## PdTa4 [I4/m]
r2SCAN results
volume: 17.4 Å³ per atom

## Pd7V [I4/mmm], +2% biaxial strain in the (110) plane
PBEsol results
volume: 14.6 Å³ per atom

## Mo3Hf4 [R-3m]
SevenNet-0 (machine-learned potential) results
volume: 18.9 Å³ per atom

## Pb3ZnSe2Te2 [Cmmm]
GFN1-xTB (tight binding) results
volume: 27.1 Å³ per atom

## AlZn2Ba [Cmcm]
MACE-MPA-0 (machine-learned potential) results
volume: 25.4 Å³ per atom

## Ag3P [Pm-3m]
optB88-vdW results
volume: 28.6 Å³ per atom

## ordered Y2CoIn0.5Ga1.5 [Cm]
r2SCAN results
volume: 21.0 Å³ per atom

## Sn3Ge12Pb [P3m1]
PBEsol results
volume: 26.0 Å³ per atom